Computed values

Formula  Space group  System  Theory  Result
BiHf6Pt  #200  neutral Pt vacancy, 32-atom cell  r2SCAN meta-GGA  average outward movement of the atoms coordinating the defect site 0.076 angstrom; maximum change in position of a host atom 0.081 angstrom
Ca3MgNb2N6  P1  -  DFT (PBEsol)  electron effective mass 0.69 m_0